Q: What does DFT-r2SCAN give for NbNiSr2O6 in No. 139?
A: The D_calc is 5.77 g cm⁻³ and the crystal binding energy relative to isolated atoms is 5.85 eV atom⁻¹.

Task: estimate the DFT-PBE result for AuZr in No. 221.
Answer: D_calc 11.86 g cm⁻³, decomposition energy (negative if stable) 85 meV/atom, crystal binding energy relative to isolated atoms 5.10 eV atom⁻¹ and DOS at the Fermi level 1.44 per eV per atom

Task: estimate the DFT-r2SCAN result for double perovskite OsFeCa2O6.
Answer: D_calc 6.18 g cm⁻³, decomposition energy (negative if stable) -47 meV/atom and crystal binding energy relative to isolated atoms 5.64 eV atom⁻¹

Task: estimate the DFT-r2SCAN result for Cr3Mg2YS8 in No. 166.
Answer: D_calc 3.22 g cm⁻³, decomposition energy (negative if stable) 53 meV/atom and crystal binding energy relative to isolated atoms 4.41 eV atom⁻¹

Q: What does DFT-r2SCAN give for U11C4S4 in No. 12?
A: The D_calc is 13.32 g cm⁻³, the decomposition energy (negative if stable) is 48 meV/atom, the crystal binding energy relative to isolated atoms is 6.19 eV atom⁻¹ and the DOS at the Fermi level is 1.07 per eV per atom.

Q: What does r2SCAN+rVV10 give for ScBr2F in No. 71?
A: The D_calc is 3.79 g cm⁻³, the decomposition energy (negative if stable) is -3 meV/atom and the crystal binding energy relative to isolated atoms is 4.75 eV atom⁻¹.

Task: estimate the DFT-r2SCAN result for VO in Cmcm.
Answer: D_calc 5.71 g cm⁻³ and crystal binding energy relative to isolated atoms 5.98 eV atom⁻¹
As measured, VO (Fm-3m) has a density of 5.76 g/cm³ (288 to 298 K) and a cohesive energy of 1195 kJ/mol (heats of formation).

Q: What does DFT-PBE give for Ga3Pt5 in No. 55?
A: The D_calc is 16.07 g cm⁻³, the decomposition energy (negative if stable) is 18 meV/atom, the crystal binding energy relative to isolated atoms is 4.99 eV atom⁻¹ and the DOS at the Fermi level is 0.33 per eV per atom.

Q: What does DFT-PBE give for Tc2SrO8 in No. 87?
A: The D_calc is 2.80 g cm⁻³, the decomposition energy (negative if stable) is -292 meV/atom and the crystal binding energy relative to isolated atoms is 5.57 eV atom⁻¹.

Q: What does DFT-r2SCAN give for TaSnMg3N5 in No. 12?
A: The D_calc is 6.83 g cm⁻³, the decomposition energy (negative if stable) is 77 meV/atom and the crystal binding energy relative to isolated atoms is 4.95 eV atom⁻¹.

Q: What does DFT-r2SCAN give for GaZnPd2Sr in No. 107?
A: The D_calc is 7.25 g cm⁻³, the crystal binding energy relative to isolated atoms is 3.51 eV atom⁻¹ and the DOS at the Fermi level is 0.57 per eV per atom.

Task: estimate the r2SCAN+rVV10 result for Ni2Cu3S12 in No. 10.
Answer: D_calc 4.14 g cm⁻³, decomposition energy (negative if stable) 28 meV/atom, crystal binding energy relative to isolated atoms 3.73 eV atom⁻¹ and DOS at the Fermi level 0.38 per eV per atom

Q: What does DFT-PBE give for YPtSi in Pnma?
A: The D_calc is 9.18 g cm⁻³, the decomposition energy (negative if stable) is 7 meV/atom, the crystal binding energy relative to isolated atoms is 5.97 eV atom⁻¹ and the DOS at the Fermi level is 0.45 per eV per atom.

Task: estimate the DFT-PBE result for Ti5Hg2O12 in No. 5.
Answer: D_calc 1.28 g cm⁻³, decomposition energy (negative if stable) 120 meV/atom and crystal binding energy relative to isolated atoms 5.74 eV atom⁻¹

Q: What does DFT-PBE give for RbGaTe2 in I4/mcm?
A: The D_calc is 4.73 g cm⁻³, the decomposition energy (negative if stable) is -42 meV/atom and the crystal binding energy relative to isolated atoms is 2.75 eV atom⁻¹.

Q: What does DFT-PBE give for VZrGe in No. 139?
A: The D_calc is 6.98 g cm⁻³, the decomposition energy (negative if stable) is 10 meV/atom, the crystal binding energy relative to isolated atoms is 5.77 eV atom⁻¹ and the DOS at the Fermi level is 0.55 per eV per atom.

Q: What does DFT-r2SCAN give for CrMnK2F6 in No. 139?
A: The D_calc is 3.42 g cm⁻³, the decomposition energy (negative if stable) is 51 meV/atom and the crystal binding energy relative to isolated atoms is 4.28 eV atom⁻¹.

Q: What does DFT-PBE give for monoclinic Ag2Te?
A: The D_calc is 8.10 g cm⁻³, the decomposition energy (negative if stable) is -28 meV/atom, the crystal binding energy relative to isolated atoms is 2.55 eV atom⁻¹ and the DOS at the Fermi level is 0.04 per eV per atom.
Measurements on it find a density of 8.5 g/cm³ (hessite) and a cohesive energy of 2.82 eV per atom (heats of formation).

Task: estimate the vdW-DF-cx result for AuLaI in No. 164.
Answer: D_calc 7.58 g cm⁻³, decomposition energy (negative if stable) 74 meV/atom and DOS at the Fermi level 0.26 per eV per atom

Q: What does DFT-r2SCAN give for Rh3Os2Y2B4 in No. 69?
A: The D_calc is 10.03 g cm⁻³, the decomposition energy (negative if stable) is -17 meV/atom, the crystal binding energy relative to isolated atoms is 6.65 eV atom⁻¹ and the DOS at the Fermi level is 0.41 per eV per atom.

Task: estimate the DFT-PBE result for MoTl2NaF6 in No. 225.
Answer: D_calc 6.30 g cm⁻³, decomposition energy (negative if stable) -17 meV/atom and crystal binding energy relative to isolated atoms 4.05 eV atom⁻¹
As measured, it has a density of 6.45 g/cm³ (elpasolite, powder).

Q: What does DFT-r2SCAN give for GaRh2Nb2Sb in No. 122?
A: The D_calc is 8.68 g cm⁻³, the decomposition energy (negative if stable) is 3 meV/atom and the crystal binding energy relative to isolated atoms is 5.47 eV atom⁻¹.

Task: estimate the DFT-r2SCAN result for A15 Nb3Ge in No. 223.
Answer: D_calc 8.56 g cm⁻³, decomposition energy (negative if stable) 50 meV/atom, crystal binding energy relative to isolated atoms 6.13 eV atom⁻¹ and DOS at the Fermi level 1.34 per eV per atom
As measured, it has a density of 8.47 g/cm³ (β-W type, X-ray density).

Q: What does DFT-r2SCAN give for NaCs2P7 in No. 8?
A: The D_calc is 2.80 g cm⁻³, the decomposition energy (negative if stable) is 36 meV/atom and the crystal binding energy relative to isolated atoms is 3.10 eV atom⁻¹.

Task: estimate the DFT-r2SCAN result for Fe4Na6O9 in No. 2.
Answer: D_calc 3.37 g cm⁻³, decomposition energy (negative if stable) 27 meV/atom and crystal binding energy relative to isolated atoms 4.39 eV atom⁻¹

Task: estimate the DFT-PBE result for RhFeF6 in No. 148.
Answer: D_calc 4.28 g cm⁻³, decomposition energy (negative if stable) 17 meV/atom and crystal binding energy relative to isolated atoms 4.04 eV atom⁻¹

Q: What does DFT-r2SCAN give for Pd2Pb13Bi2 in I4/m?
A: The D_calc is 10.73 g cm⁻³, the decomposition energy (negative if stable) is 44 meV/atom, the crystal binding energy relative to isolated atoms is 2.95 eV atom⁻¹ and the DOS at the Fermi level is 0.45 per eV per atom.

Task: estimate the r2SCAN+D4 result for La4O4Se3 in No. 12.
Answer: D_calc 6.20 g cm⁻³
As measured, La4O4Se3 (Amm2) has a density of 6.19 g/cm³ (single crystal, directly measured density).

Task: estimate the DFT-r2SCAN result for Be2ZnN2 in No. 119.
Answer: D_calc 4.04 g cm⁻³, decomposition energy (negative if stable) 26 meV/atom and crystal binding energy relative to isolated atoms 4.53 eV atom⁻¹

Task: estimate the r2SCAN+rVV10 result for LaYSeS2 in Cmc21.
Answer: D_calc 4.88 g cm⁻³, decomposition energy (negative if stable) -5 meV/atom and crystal binding energy relative to isolated atoms 5.93 eV atom⁻¹

Task: estimate the DFT-PBE result for CaB2O4 in No. 40 (NM calculation).
Answer: D_calc 2.87 g cm⁻³ and crystal binding energy relative to isolated atoms 6.51 eV atom⁻¹
Measurements on CaB2O4 (II, Pccn) find a density of 2.885 g/cm³ (high-pressure form made at 12-15 kbar).

Task: estimate the DFT-PBE result for CoTa3Ge in No. 26.
Answer: D_calc 13.96 g cm⁻³, decomposition energy (negative if stable) 73 meV/atom, crystal binding energy relative to isolated atoms 6.88 eV atom⁻¹ and DOS at the Fermi level 1.00 per eV per atom